r²SCAN predicts that rhombohedral Bi₆O₈S (space group #148) has a C15 of 0.5 GPa. r²SCAN+rVV10 gives monoclinic ZnB₂F₈ (space group #15) a C44 of 10.5 GPa, a C55 of 14.7 GPa, a C66 of 6.9 GPa, a C15 of -12.2 GPa, a C25 of -2.1 GPa and a C35 of 0.7 GPa. r²SCAN predicts that monoclinic TiZr₅N₆ (space group #12) has a C46 of 39.2 GPa. r²SCAN predicts that hexagonal InPd₅ (space group #189) has a C11 of 241 GPa, a C12 of 146 GPa, a C13 of 120 GPa, a C33 of 261 GPa and a C44 of 37.5 GPa. r²SCAN gives cubic RhMn₄Nb (space group #216) a C11 of 208 GPa, a C12 of 43.9 GPa and a C44 of 84.2 GPa. r²SCAN+rVV10 gives La4InTe2Se (space group P2/m) a C44 of 47.4 GPa, a C55 of 47.7 GPa, a C66 of 32.4 GPa, a C15 of -21.4 GPa, a C25 of 23.9 GPa and a C35 of 0.9 GPa. r²SCAN+U gives monoclinic CoLaB₅O₁₀ (space group #14) a C46 of -0.5 GPa. r²SCAN+rVV10 gives Cu2Se3O6 (space group P-1) a C45 of -5.5 GPa, a C46 of -2.2 GPa and a C56 of -1.0 GPa. r²SCAN+rVV10 gives monoclinic C₄H₁₂N₄O₆ (space group #15) a C46 of 3.0 GPa. r²SCAN predicts that monoclinic CuCoZr₄As₂ (space group #6) has a C46 of 13.6 GPa. r²SCAN+rVV10 predicts that MnZrSe4 (space group C2/m) has a C46 of -11.4 GPa. r²SCAN predicts that Mg4Pt5In (space group P4/mmm) has a C11 of 232 GPa, a C12 of 79.6 GPa, a C13 of 119 GPa, a C33 of 176 GPa, a C44 of 80.3 GPa and a C66 of 62.0 GPa. r²SCAN gives monoclinic Ca₄DyO₁₀B₃ (space group #8) a C11 of 182 GPa, a C12 of 70.9 GPa, a C13 of 85.8 GPa, a C22 of 185 GPa, a C23 of 72.1 GPa and a C33 of 170 GPa. r²SCAN gives orthorhombic V₄ZrHf (space group #22) a C11 of 186 GPa, a C12 of 100 GPa, a C13 of 100 GPa, a C22 of 170 GPa, a C23 of 58.2 GPa and a C33 of 169 GPa. r²SCAN predicts that triclinic Mo₂CuBiO₈ (space group #1) has a C11 of 153 GPa, a C12 of 79.8 GPa, a C13 of 48.5 GPa, a C22 of 196 GPa, a C23 of 74.9 GPa and a C33 of 104 GPa. r²SCAN predicts that rhombohedral Ca₃TeO₆ (space group #146) has a C11 of 225 GPa, a C12 of 98.9 GPa, a C13 of 74.4 GPa, a C33 of 128 GPa, a C44 of 67.7 GPa and a C14 of -3.5 GPa. r²SCAN gives cubic BiRhMg (space group #216) a C11 of 132 GPa, a C12 of 71.4 GPa and a C44 of 31.6 GPa. r²SCAN predicts that orthorhombic Al₅Ru₆P (space group #71) has a C11 of 396 GPa, a C12 of 153 GPa, a C13 of 149 GPa, a C22 of 388 GPa, a C23 of 146 GPa and a C33 of 395 GPa. r²SCAN predicts that tetragonal IrRuSc₂ (space group #123) has a C11 of 268 GPa, a C12 of 127 GPa, a C13 of 106 GPa, a C33 of 286 GPa, a C44 of 70.7 GPa and a C66 of 93.2 GPa. r²SCAN gives orthorhombic Zn₂Rh₃Nb (space group #65) a C11 of 336 GPa, a C12 of 120 GPa, a C13 of 170 GPa, a C22 of 323 GPa, a C23 of 181 GPa and a C33 of 269 GPa. r²SCAN gives Zn3MnS4 (space group P-43m) a C11 of 97.8 GPa, a C12 of 61.5 GPa and a C44 of 41.2 GPa. r²SCAN gives Mg2ScPN4 (space group Pmn21) a C11 of 266 GPa, a C12 of 131 GPa, a C13 of 123 GPa, a C22 of 244 GPa, a C23 of 92.1 GPa and a C33 of 207 GPa. r²SCAN gives monoclinic ZnK₂P₄O₁₂ (space group #9) a C46 of 2.3 GPa. r²SCAN predicts that orthorhombic AlNi₂Gd₂ (space group #71) has a C44 of 23.4 GPa, a C55 of 32.2 GPa and a C66 of 50.3 GPa. r²SCAN+rVV10 gives triclinic BAsO₃ (space group #2) a C11 of 150 GPa, a C12 of 13.6 GPa, a C13 of -2.3 GPa, a C22 of 43.6 GPa, a C23 of 7.6 GPa and a C33 of 43.8 GPa. r²SCAN+U gives triclinic Co₂Mn₃CrP₆O₂₄ (space group #1) a C44 of 66.9 GPa, a C55 of 50.8 GPa, a C66 of 47.2 GPa, a C14 of -3.2 GPa, a C15 of 16.0 GPa and a C16 of -8.2 GPa. r²SCAN gives La2Au2Al (space group C2/m) a C44 of 17.9 GPa, a C55 of 18.0 GPa, a C66 of 15.6 GPa, a C15 of -4.1 GPa, a C25 of 1.9 GPa and a C35 of -5.3 GPa. r²SCAN gives Ni3ZnAl2 (space group P4/mmm) a C11 of 206 GPa, a C12 of 159 GPa, a C13 of 158 GPa, a C33 of 202 GPa, a C44 of 130 GPa and a C66 of 129 GPa. r²SCAN gives orthorhombic Cu₃CoY₄ (space group #25) a C44 of 26.9 GPa, a C55 of 18.0 GPa and a C66 of 34.1 GPa. r²SCAN gives hexagonal Fe₃MnZr₂ (space group #194) a C11 of 256 GPa, a C12 of 86.4 GPa, a C13 of 60.6 GPa, a C33 of 231 GPa and a C44 of 67.2 GPa. r²SCAN predicts that monoclinic MnAg₄Sb₂S₆ (space group #14) has a C11 of 70.8 GPa, a C12 of 29.3 GPa, a C13 of 28.9 GPa, a C22 of 89.7 GPa, a C23 of 36.0 GPa and a C33 of 55.2 GPa. r²SCAN+rVV10 predicts that monoclinic CuYCaTe₃ (space group #11) has a C11 of 55.1 GPa, a C12 of 24.7 GPa, a C13 of 39.1 GPa, a C22 of 98.2 GPa, a C23 of 25.6 GPa and a C33 of 51.6 GPa.